With DFT-r2SCAN, we obtain for a Zn atom (bonded to 4 O; to 5 O without the defect; 2.36 Å from the defect) at an O vacancy (charge +2; the missing O was bonded to 2 In and 2 Zn; nearest metals In at 2.4 Å, Zn at 2.4 Å, In at 2.4 Å, Zn at 2.5 Å and Zn at 3.2 Å) in amorphous InGaZnO4 cooled from the melt at 270 K/ps (remark: not checked against measurements; a learned potential made the glass; without the cell's charged background, about 0.2 eV higher per unit of positive charge; with the core hole its sign may differ) a Zn 1s BE shift (initial state only) vs. mean Zn BE of the defect-free film of -0.19 eV and a change in the atom's initial-state Zn 1s binding energy on introducing the defect of 0.18 eV.